compound  space group  method  remark  result
K2AlGaS4  C2  DFT (r2SCAN)  without LO-TO splitting  highest zone-center phonon frequency 492 cm-1
orthorhombic Mn3PtNi2  Cmmm, orthorhombic  DFT-PBEsol  not the ground state  density 10.32 g/cm³; mean distance to the nearest neighbour 2.524 Å; lattice constant a 3.973 Å; lattice constant b 11.86 Å; lattice constant c 3.260 Å; mean distance from the Mn site to its 12 nearest neighbours 2.645 Å